1. W3GeSi5, (110) film, about 9 Å thick: hybrid DFT (HSE06) density of states N(E) averaged over approximately E_F ± 0.2 eV 0.344 states/eV per atom
2. Sn3ZnRh4Sr2 (space group P-4m2), neutral Zn-on-Sn antisite defect (ZnSn) (4-fold site), 30-atom supercell: DFT (r2SCAN) average outward movement of the atoms coordinating the defect site -0.091 Å, largest displacement magnitude among host-lattice atoms 0.091 Å
3. HgGa4As4S (space group R3m), (11-20) surface, 4.0 Å film: HSEsol (remark: doubtful: the cells may differ in a second way, such as a distortion that only some of them made, so their differences needn't come from the stated change) calculated direct gap E_g,dir 2.246 eV
4. V4N2PAs (space group P-6m2): hybrid DFT (HSE06) (remark: doubtful: it includes the strain energy of another functional's geometry) E_form -0.88 eV per atom
5. AlCoRu (space group F-43m), neutral Al-on-Ru antisite defect (AlRu), 24-atom supercell: hybrid DFT (HSE06) density of states N(E) averaged over approximately E_F ± 0.4 eV 0.421 states/eV per atom, spin polarization near the Fermi level -22.40 %, net spin magnetic moment per cell 20.05 Bohr magnetons, maximum local spin moment 2.189 Bohr magnetons
6. SnWS3Se (110) (space group Imm2), 15.3 Å thin film: HSE12s calculated E_gap 0.00 eV
7. AlAsO4 (space group Cmmm), (100) surface, 9.0 Å film: DFT (PBEsol) specific surface energy 2.31 J m-2
8. RuLiNa4O4 (space group C2): SevenNet-0 (machine-learned potential) cell volume per atom 13.9 Å3/atom
9. Ru3Ir2NiAl2, (110) film, about 8 Å thick (on the ordered crystal's own axes): DFT (r2SCAN) WF 5.05 eV
10. Co3Zr2Si5 (space group C2/c), neutral Co-on-Si antisite defect (CoSi) (site 2 of 3), 40-atom supercell: DFT (PBEsol) density of states N(E) averaged over approximately E_F ± 0.4 eV 0.478 states/eV per atom, spin polarization near the Fermi level 0.19 %, net spin magnetic moment per cell 0.925 Bohr magnetons, maximum local spin moment 0.304 Bohr magnetons
11. In2PtBa (space group P2_1/m): DFT (PBEsol) cell length a 4.527 Å, length of lattice vector b 8.011 Å, lattice constant c 6.109 Å, mass per unit volume 9.062 g/cm³, mean nearest-neighbour distance 2.879 Å, mean bond length at the Ba site for 13-fold coordination 3.539 Å
12. NaBH3 (010) (space group P-1), 12.7 Å thin film: TM (remark: doubtful: it includes the strain energy of another functional's geometry) specific surface energy 0.30 J m-2
13. uranium arsenide (space group Fm-3m): MS-PBEl net spin moment 1.26 μB/atom
14. AuRbI4O12 (space group P1), neutral native Au interstitial (Au_i), 36-atom supercell: DFT (r2SCAN) net spin magnetic moment per cell 1 Bohr magnetons, maximum local spin moment 0.516 Bohr magnetons
15. GaAl5Ag3Pd3La3 (space group Cm), dopants close together: HISS (remark: doubtful: it includes the strain energy of another functional's geometry) defect–defect interaction energy (negative if attractive) 0.026 eV
16. MgRb3H5 (space group I4/mcm): DD-r2SCANH calculated widest DOS gap near the Fermi level E_F 5.757 eV, calculated HOMO-LUMO energy gap ΔE_HL 5.757 eV
17. WAg2Se4, freestanding sheet: hybrid DFT (HSE06) ionization potential 5.68 eV
18. KGeF3 (010) (space group P2_1/m), 11.2 Å thin film: r2SCAN+SOC ionization potential 6.36 eV
19. Pb7S2Se5 (space group C2/m), P incorporated on the S sublattice (PS), substituted fraction x = 1/6: DFT (PBEsol) energy of substitution 1.70 eV
20. Nb5MoSi2 (space group P-4m2): EV93 density of states N(E) averaged over approximately E_F ± 0.4 eV 0.926 states/eV per atom
21. Cd4ZnTe5 (space group Cm), neutral Te vacancy (site 1 of 5), 30-atom cell: DFT (r2SCAN) average outward movement of the atoms coordinating the defect site -0.068 Å, largest displacement magnitude among host-lattice atoms 0.921 Å
22. ordered Cd0.6Zn0.4Se0.4Te0.6 (space group R3m): DFT (PBEsol) lowest optical phonon frequency at Γ (imaginary shown as negative) 23.67 cm^-1
23. NiRh2Sc (space group P4/mmm), Ag incorporated on the Rh sublattice (AgRh), substituted fraction x = 1/16: PET-OMat-S (machine-learned potential) energy of substitution 0.68 eV
24. NbMoWPt2Si6 (space group Cm): DFT (r2SCAN) E_form -0.28 eV per atom